DFT results

We ran r2SCAN meta-GGA on RuO2 (ruthenium oxide) [P42/mnm, tetragonal] (rutile type, shear system (010)[001], other stress components held at zero) (remark: run without spin, though a magnetic state lies lower at the highest stress) and found that its separation of the ruthenium–oxygen neighbours most extended by the load when sheared to 17.5% strain is 2.040 angstrom, its separation of the ruthenium–oxygen neighbours most extended by the load when sheared to 21% strain is 2.055 angstrom and its separation of the ruthenium–oxygen neighbours most extended by the load when sheared to 24.5% strain is 2.073 angstrom.